Simulation summary

formula & case & functional & remark & ¹⁷O quadrupolar coupling constant C_Q [MHz] \\
\hline
amorphous InGaZnO$_{4}$ (a-InGaZnO$_{4}$) & O atom (bonded to 2 In and 1 Ga; to 3 In and 1 Ga without the defect; 3.82 Å from the defect) at interstitial H (charge -1; as a hydroxyl; nearest metals Ga at 2.2 Å, Ga at 2.5 Å, Ga at 2.7 Å, Zn at 2.8 Å and In at 3.0 Å) & HSE06 on r2SCAN geometries & such values missed their lab check; a learned potential made the glass; metals trap two of the electrons, and in HSE06 such forms are almost never as stable as charge +1; includes a lasting rearrangement of the glass & 5.62 \\